DFT results

We ran HSE06 at r²SCAN's lattice on C on O's site in monoclinic ZrO2 (P21/c) (charge -2, at a 4-fold site of O, C1 symmetry) and found that its mean C–Zr distance (defect C to 4 Zr neighbours) is 2.135 Å.